First-principles data

formula & space group & theory & remark & result \\
\hline
Ba2Nd2Fe4O11 & Cmmm & r²SCAN+U & 4f levels left out & computed minimum direct energy gap 2.60 eV \\
tetragonal Cd4Mg4Se3S5 & #115 & LAK & - & mass density 3.80 g/cm³ \\